{"formula": "bare, unpassivated (110) RuAl", "case": "surface Ru atom (bonded to 6 Al and 4 Ru, and to N of the adsorbate; 0.2 Å above the adsorbate-free surface's top heavy atom) beside intact adsorbed HNEt2, coverage 1.00 × 10¹⁴ cm⁻²", "xc": "r2SCAN+rVV10", "minimum Ru–Al bond length [Å]": 2.58, "largest bond length d(Ru–Al) [Å]": 2.69, "Ru-Ru bond length (min) [Å]": 2.98, "largest bond length d(Ru–Ru) [Å]": 3.11, "Ru–N bond length to the adsorbate [Å]": 2.31}